[r2SCAN-D4/SMD//B3LYP-D4] aqueous cleavage of the Si-H bond of SiH-H on an edge of a ten-atom cage cut from silicon and capped with H, as on a (100) face (a cluster model of silicon) by acid hydrolysis with H3O⁺, adduct-free direct pathway, 1 M etchant, 3 added explicit waters (remark: this method missed its lab check; probably too high, as the hydronium must stay beside the bond): Gibbs energy barrier at 25 °C (largest rise from the reactants or any minimum reached first) = 126.1 kJ/mol, log10 of the Eyring rate per bond in s⁻¹ (25 °C, 1 mol/L of etchant) = -9.3
[ωB97M-V/C-PCM//B3LYP-D4] aqueous cleavage of the Si-H bond of Si-H on the dimer of a nine-atom cage cut from Si(100) and capped with H (a cluster model of silicon) by acid hydrolysis with H3O⁺, adduct-free direct pathway, 1 M etchant, 3 added explicit waters (remark: this method missed its lab check; probably too high, as the hydronium must stay beside the bond): Gibbs energy barrier at 25 °C (largest rise from the reactants or any minimum reached first) = 185.1 kJ/mol, log10 of the Eyring rate per bond in s⁻¹ (25 °C, 1 mol/L of etchant) = -19.6
[LC-ωPBE-D3(BJ)/SMD//B3LYP-D4] Si–N bond-breaking reaction between HF₂⁻ and a cluster mimicking silicon nitride (SiF₃-NHSiH₃) under aqueous conditions, with 2 extra explicit water molecules and 1 M etchant, via an associative route (remark: this method missed its lab check; a deeper minimum may come first, from which it would be higher; ωB97M-V's Si-N barriers are far below those from measured etch rates): Gibbs energy barrier at 25 °C (largest rise from the reactants or any minimum reached first) = 34.4 kJ/mol, log10 of the Eyring rate per bond in s⁻¹ (25 °C, 1 mol/L of etchant) = 6.8
[ωB97M-V/C-PCM//B3LYP-D4] Si–N bond cleavage in Si(CH₃)₂(NH₂)-NHSiH₃ (SiCN cluster model) by two HF molecules in aqueous solution, 3 additional explicit water molecules, 1 M preassociated etchant, associative pathway (remark: this method missed its lab check; ωB97M-V's Si-N barriers are far below those from measured etch rates): Gibbs energy barrier at 25 °C (largest rise from the reactants or any minimum reached first) = 37.8 kJ/mol, log10 of the Eyring rate per bond in s⁻¹ (25 °C, 1 mol/L of preassociated etchant) = 6.2
[ωB97M-V/SMD//B3LYP-D4] reaction in which the HF₂⁻ anion, accompanied by the NH₄⁺ cation, splits the Si–O bond of Si(OSiH₃)(CH₃)₂–OSiH₃ (a cluster model of a low-permittivity organosilicate) in water, with 3 extra waters treated explicitly, 1 mol L⁻¹ preassembled etchant, via an associative path other than the lowest path identified (remark: this method missed its lab check): Gibbs energy barrier at 25 °C (largest rise from the reactants or any minimum reached first) = 81.1 kJ/mol
[PBE0-D3(BJ)/SMD//B3LYP-D4] the aqueous oxidation of the Ge-Ge bond of GeH3-GeH3 (a cluster model of germanium) by H2O2 with HCl, 3 further explicit waters, etchant at 1 mol/L, its parts already together, one-step oxidation (remark: this method missed its lab check; ωB97M-V's barriers for Ge and SiGe are far above those from measured etch rates): Gibbs energy barrier at 25 °C (largest rise from the reactants or any minimum reached first) = 135.1 kJ/mol, log10 of the Eyring rate per bond in s⁻¹ (25 °C, 1 mol/L of preassociated etchant) = -10.9
[DLPNO-CCSD(T)/CBS//B3LYP-D4 plus ωB97M-V/SMD solvation] wet-etch reaction in which aqueous F⁻ breaks the Si-Si bond of silicon modeled as a Si(OH)₃-SiH₂SiH₃ cluster, with 3 extra explicit water molecules and 1 M etchant, via an associative route (remark: this method missed its lab check): Gibbs energy barrier at 25 °C (largest rise from the reactants or any minimum reached first) = 47.8 kJ/mol, log10 of the Eyring rate per bond in s⁻¹ (25 °C, 1 mol/L of etchant) = 4.4
[ωB97M-V/SMD//B3LYP-D4] attack of aqueous F⁻, accompanied by NH₄⁺, on SiGe (modeled by the Ge(OH)₃-SiH₃ cluster) with rupture of the Ge–Si bond, 3 additional explicit water molecules, 1 M preassociated etchant, associative pathway (remark: this method missed its lab check; ωB97M-V's barriers for Ge and SiGe are far above those from measured etch rates): Gibbs energy barrier at 25 °C (largest rise from the reactants or any minimum reached first) = 149.0 kJ/mol, log10 of the Eyring rate per bond in s⁻¹ (25 °C, 1 mol/L of preassociated etchant) = -13.3
[ωB97M-V/SMD//B3LYP-D4] the aqueous cleavage of the Si-H bond of Si(CH3)3-H (a cluster model of hydrogen-rich SiC or SiCO) by water, 3 further explicit waters, in pure water, direct path with no adduct (remark: this method missed its lab check): Gibbs energy barrier at 25 °C (largest rise from the reactants or any minimum reached first) = 164.2 kJ/mol, log10 of the Eyring rate per bond in s⁻¹ (25 °C, in pure water) = -16.0
[PBE0-D3(BJ)/SMD//B3LYP-D4] Ge–Si bond oxidation in GeH₂F-SiH₃ (SiGe model cluster) by aqueous HO₂⁻, stepwise oxidation mechanism, 3 additional explicit waters, etchant concentration 1 mol/L (remark: this method missed its lab check; counts from a minimum that may not be reached; ωB97M-V's barriers for Ge and SiGe are far above those from measured etch rates): Gibbs energy barrier at 25 °C (largest rise from the reactants or any minimum reached first, even off the path) = 45.0 kJ/mol, log10 of the Eyring rate per bond in s⁻¹ (25 °C, 1 mol/L of etchant) = 4.9
[ωB97M-V/SMD//B3LYP-D4] aqueous Ge–Si hydrolysis (cluster: GeH₂(OH)-SiH₃, model for: SiGe, reagent: H2O, assisting species: H₃PO₄), adduct-free direct pathway, 1 M etchant, 3 added explicit waters (remark: this method missed its lab check; ωB97M-V's barriers for Ge and SiGe are far above those from measured etch rates): Gibbs energy barrier at 25 °C (largest rise from the reactants or any minimum reached first) = 171.8 kJ/mol, log10 of the Eyring rate per bond in s⁻¹ (25 °C, 1 mol/L of etchant) = -17.3, log10 of the second-order Eyring rate constant per bond in L mol⁻¹ s⁻¹ (25 °C, dilute limit) = -17.3
[PBE0-D3(BJ)/SMD//B3LYP-D4] Si–H bond breaking in the silicon cluster model SiH₂(SiH₃)–H by the OH⁻ anion and N(CH₃)₄⁺ cation in aqueous solution, 3 additional explicit water molecules, 1 M preassociated etchant, associative pathway (remark: this method missed its lab check): Gibbs energy barrier at 25 °C (largest rise from the reactants or any minimum reached first) = 58.0 kJ/mol, log10 of the Eyring rate per bond in s⁻¹ (25 °C, 1 mol/L of preassociated etchant) = 2.6